1. decomposition of surface-bound HCOOH to surface-bound HCOO and H on Ru(0001) with 2.9 coadsorbed CH2CHCH2 per nm², slab cell with a surface area of 1.02 nm²: optB88-vdW//rev-vdW-DF2 (remark: the same calculation in rev-vdW-DF2 missed its lab check on clean surfaces' barriers) activation barrier from the adsorbed reactant 0.11 eV, reverse activation barrier from the separately adsorbed products 1.34 eV, energy of the transition state less that on the clean surface, both relative to the gas -0.25 eV
2. vapor-phase conversion of TiF4 and SiCl(CH3)3 into TiClF3 and SiF(CH3)3 by exchange of ligands: ωB97X-D3(BJ) activation entropy at 298 K and 1 bar (from separated reactants, singlet path) -167.5 J/(mol K), zero-point contribution to the activation enthalpy (from separated reactants, singlet path) 3.6 kJ/mol
3. (110) BaTiO3/BaZrO3 perovskite SL, 2 and 2 cation planes in turn, stress-free, space group Pma2, pseudocubic axes a ≤ b, single domain at 0 K and fixed strain: r²SCAN+rVV10 with PBEsol's Born charges and ε∞ (remark: this method missed its lab check; the cell is polar, so this may be a frozen ferroelectric's response) lowest principal static permittivity 28.4, middle principal static permittivity 74.7, highest principal static permittivity 94.1
4. m-hafnia, complex of an In substitutional on Hf and a Ti substitutional on Hf, charge 0, spin 1/2, about C1 symmetry, nucleus: In with 7 O at 2.10 to 2.40 Å, part of the defect, 2.34 Å from the atom with the most spin: HSE06 (remark: a lower, rearranged state exists) quadrupole coupling eQVzz/h of ¹¹⁵In 131 MHz, field-gradient asymmetry η 0.65, net spin on the atom (in its Voronoi cell) -0.003 electrons, net s spin on the atom (in its PAW sphere) -0.002 electrons, net p spin on the atom (in its PAW sphere) -0.003 electrons, net d spin on the atom (in its PAW sphere) -0.001 electrons
5. non-crystalline In–Ga–Zn oxide with [In]:[Ga]:[Zn] = 1:3:6, Ga atom (bonded to 4 O at 1.82 to 1.87 Å) (the higher in coupling of 2 such), pristine, quenched model 8: HSE06 on r²SCAN geometries (remark: such values missed their lab check; a learned potential made the glass) quadrupole coupling C_Q of ⁷¹Ga 12.3 MHz
6. vapor-phase conversion of Pt(CH3)2(CO)2 into Pt(SiH3)2(CH3)2(CO)2 via Si2H6 oxidative addition: ωB97X-D3(BJ) activation entropy at 298 K and 1 bar (from separated reactants, singlet path) -180.7 J/(mol K), zero-point contribution to the activation enthalpy (from separated reactants, singlet path) 8.4 kJ/mol
7. hydroxylated hexagonal La2O3(0001), with 10.0 OH per nm², band of the Hf-O stretch of O bonded to Hf and three La (mixed with the La-O stretch of O bonded to Hf and three La; one mode per cell) at the reacting site before the step O-HfCl3* + H2O → O-HfCl2(OH)* + HCl (earlier: HfCl4 binds at O-H and loses Cl as HCl), 1.2 nm² cell: r²SCAN+rVV10 (remark: one of several forms of this termination) mean length of the stretching bonds 1.952 Å, Cartesian force constant between the bond's two atoms (along the bond) 15.9 eV/Å², share of the named motion in the band 57 %
8. quartz (silica) (P3_221, trigonal), complex of a Hf substitutional on Si and interstitial F, total spin moment of 1 μB in the 0 charge state and 0 μB in the -1 charge state, with a metastable structure in the 0 charge state: HISS + one-dimensional multiphonon theory with HSE06 coupling (remark: from an extrapolated curve; near or past the s-wave limit, so it only shows fast capture; such values missed their lab check badly, and real capture can be far faster) direct multiphonon capture cross-section at 300 K (hole capture at charge -1) 4.9e-13 cm²
9. Ge dangling bond back-bonded to three Ge atoms near the GeO2/Ge(001) interface, 0.9 Å into the Ge from interface 1, total charge 0, reaction: Ge-H + NH3 → Ge-NH2 + H2: HISS (remark: one path at one site in one model; a route with other bond changes is lower; an end point may not be fully relaxed; not checked against measurements) energy of the transition state relative to the neutral passivated site alone and NH3 in the gas 2.67 eV
10. zinc-blende GaP (F-43m), N on P's site next to Zn on Ga's site, charge -1, C3v symmetry: RPBE at r²SCAN's lattice mean distance from N to 3 Ga neighbours (for the defect's N, 64-site cell, one k-point) 2.023 Å
11. trinickel silicide (Pm-3m, cubic), Ge substitutional on Si: RPBE on r²SCAN geometries (remark: not checked against measurements) solution energy (against bulk Ge and bulk Si) 0.70 eV
12. cubic Sc2O3 (Ia-3), F on O's site next to Zr on Sc's site, charge 0, on the Sc site with 6 O at 2.08 to 2.16 Å, atom: F with 3 Sc at 2.14 to 2.27 Å, 1 Zr at 2.64 Å and 4 O at 2.66 to 2.76 Å, part of the defect: r²SCAN ΔSCF (remark: such values missed their lab check, which had only other elements) core-level F 1s binding-energy shift (relative to F on O's site at charge +1) -0.68 eV, initial-state part of the F 1s shift (relative to F on O's site at charge +1) -0.48 eV, final-state (screening) part of the F 1s shift (relative to F on O's site at charge +1) -0.20 eV
13. c-silicon, interstitial Be, charge +1, spin 1/2, about D3d symmetry, nucleus: Si with 4 Si at 2.35 to 2.36 Å, 5.25 Å from the atom with the most spin, mean of 6 alike: DD-PBE0 on HSE06 geometries net spin on the atom (in its Voronoi cell) 0.005 electrons
14. indium zinc oxide (amorphous, 2 In per 1 Zn), In atom (bonded to 5 O; 2.48 Å from the defect) at an O vacancy (charge +2; the missing O was bonded to 4 In; nearest metals In at 2.4 Å, In at 2.5 Å, In at 2.5 Å, In at 2.7 Å and Zn at 3.5 Å): LAK on r²SCAN geometries (remark: such values missed their lab check, which had only other elements; a learned potential made the glass; the sign means little, as η is near 1) quadrupole coupling C_Q of ¹¹⁵In -233 MHz
15. one Sr atom on a perfect, vacancy-free 1H-MoS2 ML sheet (freestanding), at the preferred binding site: r²SCAN+rVV10 distance from the sheet's mid-plane 3.72 Å, Bader charge of Sr 1.26 e, shortest Sr-S distance 2.86 Å
16. non-crystalline In–Ga–Zn oxide with [In]:[Ga]:[Zn] = 3:1:2, O atom (bonded to 2 In and 2 Zn; 3.37 Å from the defect) at an O vacancy (charge 0; the missing O was bonded to 3 In; nearest metals In at 1.9 Å, In at 1.9 Å, In at 2.3 Å, Zn at 3.5 Å and Zn at 3.5 Å): LAK on r²SCAN geometries (remark: such values missed their lab check; a learned potential made the glass) quadrupole coupling C_Q of ¹⁷O -1.91 MHz
17. amorphous Ga2O3, O atom (neighbours Ga at 1.89 Å (which has 5 O), Ga at 1.90 Å (4 O), Ga at 1.99 Å (5 O), Ga at 2.10 Å (4 O); 3.97 Å from the defect) at an O vacancy holding one H (charge -1; as H on metal; the missing O was bonded to 3 Ga; nearest metals Ga at 1.6 Å, Ga at 1.9 Å, Ga at 2.1 Å, Ga at 3.2 Å and Ga at 3.4 Å): HSE06 on r²SCAN geometries (remark: such values missed their lab check; a learned potential made the glass; metals trap two of the electrons) quadrupole coupling C_Q of ¹⁷O 2.86 MHz, field-gradient asymmetry η 0.40
18. F out-diffusion at Si-terminated PtSi(011), b < a < c, 1.3×10¹⁴ F atoms/cm², outward from the best site 2.37 to 4.73 Å down to the best site in the top 2.37 Å: rev-vdW-DF2 + harmonic transition-state theory (remark: not checked against measurements) log10 of the rate constant in s⁻¹ (200 °C) 1.1, log10 of the rate constant in s⁻¹ (300 °C) 3.2, log10 of the rate constant in s⁻¹ (400 °C) 4.6
19. beta-silicon nitride (P6_3/m, hexagonal), complex of a Ti substitutional on Si and a vacant N site, on N bonded to 3 Si at 1.73 Å on average, magnetization 0 μB per cell at charge +1 and 1 μB per cell at charge 0: DD-r²SCAN mass-weighted displacement ΔQ between the charge states (+1/0) 1.42 amu^½ Å, largest displacement of an atom between the charge states (+1/0) 0.17 Å
20. amorphous InGaZnO4 surface model (OH coverage = 6.9 nm⁻²), band of the symmetric C-H stretch of CH3 bonded to C (2 modes per cell) at the reacting site before the step O-AlMe(OiPr)* + H2O → O-Al(OH)(OiPr)* + CH4 (earlier: AlMe2(OiPr) monomer binds at O-H and loses Me as CH4), 1.2 nm² per periodic cell: r²SCAN+rVV10 (remark: such values missed their lab check in r2SCAN+rVV10; one small patch, and a learned potential made the glass) harmonic wavenumber of the band's lowest mode 2997 cm-1, harmonic wavenumber of the band's highest mode 3018 cm-1, harmonic wavenumber (as seen by a field normal to the surface) 3016 cm-1, harmonic wavenumber (as seen by a field parallel to the surface) 3003 cm-1
21. indium gallium oxide (amorphous, 2 In per 1 Ga), In atom (neighbours O at 2.09, 2.15, 2.16, 2.23 and 2.27 Å; nearest metal Ga at 3.12 Å; 3.55 Å from the defect) at an O vacancy (charge +2; the missing O was bonded to 2 In and 1 Ga; nearest metals Ga at 2.0 Å, In at 2.2 Å, In at 2.6 Å, In at 3.0 Å and Ga at 3.4 Å): LAK on r²SCAN geometries (remark: such values missed their lab check, which had only other elements; a learned potential made the glass) quadrupole coupling C_Q of ¹¹⁵In -222 MHz, field-gradient asymmetry η 0.66
22. non-crystalline In–Ga–Zn oxide with [In]:[Ga]:[Zn] = 2:3:1, O atom (bonded to 2 In and 1 Ga; 3.10 Å from the defect) at an O vacancy holding two H (charge 0; as two H on metals; the missing O was bonded to 2 In and 1 Ga; nearest metals Ga at 1.8 Å, In at 2.1 Å, In at 2.5 Å, Ga at 3.0 Å and Zn at 3.0 Å): HSE06 on r²SCAN geometries (remark: such values missed their lab check; a learned potential made the glass) quadrupole coupling C_Q of ¹⁷O 6.11 MHz
23. otherwise H-covered cubic SiC(001)-2×1 (3C polytype), reaction NH2* → NH* + H* (decomposition of an adsorbed fragment; the group's H moves to a surface Si atom that is bonded to its site) at the two atoms of one dimer (Si-NH2 and bare Si), in-plane supercell area 1.52 nm²: HSE06-D3(BJ)//r²SCAN+rVV10 (remark: r2SCAN+rVV10 missed its lab check on barriers; other bonds change too; the reference surface relaxed to a lower form) reverse barrier 0.63 eV
24. interstitial H in amorphous Sn-Zn oxide (Sn:Zn = 1:1), charge -1, as a hydroxyl whose O is bonded to Zn at 2.01 Å, Sn at 2.10 Å, Sn at 2.53 Å, with the next O 1.72 Å from H: r²SCAN (remark: a learned potential made the glass; this method's wavenumbers just missed their lab check) harmonic O-H stretch wavenumber 3270 cm-1, O-H bond length 0.988 Å, Bader charge of H 0.62 e